{"compound": "BiPTe2IBr", "space_group": "#6", "method": "r2SCAN+rVV10", "remark": "doubtful: it includes the strain energy of another functional's geometry", "energy of mixing from BiPTe2I2 and BiPTe2Br2 in the Pm structure [meV/atom]": 3.711}
{"compound": "Bi2P2Te4I3Br", "space_group": "#8", "method": "r2SCAN+rVV10", "remark": "doubtful: it includes the strain energy of another functional's geometry", "energy of mixing from BiPTe2I2 and BiPTe2Br2 in the Pm structure [meV/atom]": 2.853}